Computed values

## otherwise H-covered Si(001)-2×1, gain peak (mostly the Ge-H stretch of GeH bonded to Ge and two Si) in the infrared difference spectrum (after less before, reacting groups only, field normal to the surface, 20 cm-1 line width) of the step SiH3CH3(g) → SiH2CH3* + H* (at the two atoms of one dimer (bare Ge and bare Ge)), 2.4 nm² cell
r2SCAN+rVV10 results
remark: not checked against measurements; this method's intensities are noisy on Si and Ge, and weak ones by twofold or more; the product may have lower forms
IR intensity gain per cell, expressed as a single line of equal peak height: 24 km/mol

## (101) surface of α-cristobalite SiO2 with 4.9 Q³ silanols/nm², gain peak (mostly the antisymmetric Si-O stretch of O bonded to two Si) in the infrared difference spectrum (after less before, reacting groups only, field normal to the surface, 20 cm-1 line width) of the step O-SiH3* + H2O → O-SiH2(OH)* + H2 (earlier: SiH3(NiPr2) binds at O-H and loses NiPr2 as HNiPr2), 1.6 nm² cell
r2SCAN+rVV10 results
remark: not checked against measurements; the product may have lower forms
IR intensity gain per cell, expressed as a single line of equal peak height: 230 km/mol